N on O's site in amorphous In-Ga-Zn oxide (In:Ga:Zn = 1:1:4), at an O site originally bonded to Ga at 1.85 Å, Ga at 1.85 Å, Zn at 1.92 Å, Fermi level at the conduction band minimum, against ½N2 and ½O2; HSE (remark: a learned potential made the glass; not checked against measurements, and a related check on crystals missed; one site in one model); charged-state formation energy (q = +1) 5.51 eV; charged-state formation energy (q = -1) 3.66 eV
O-site Cl dopant in amorphous InGaZnO (In/Ga/Zn = 2/3/1), at an O site originally bonded to Ga at 1.94 Å, Ga at 2.06 Å, In at 2.23 Å, In at 2.37 Å, Fermi level at the conduction band minimum, against ½Cl2 and ½O2; HSE06 (relaxed in HSE06) (remark: a learned potential made the glass; not checked against measurements; one site in one model; includes a lasting rearrangement of the glass); charged-state formation energy (q = -1) 2.23 eV
adsorbed SiH2SiH2 on Co/Si-terminated CoSi2(110); optB88-vdW//rev-vdW-DF2 (remark: the same calculation in rev-vdW-DF2 missed its lab check); reaction energy of formation from gaseous SiH4 and gaseous H2 -1.64 eV
V_O–H complex with a single H in a-InGaZnO4 (quenched at 3 K/ps), mean over sites, Fermi level at the conduction band minimum, against ½O2 and ½H2; r²SCAN (remark: a learned potential made the glass; not checked against measurements); charged-state formation energy (q = +1) 3.08 eV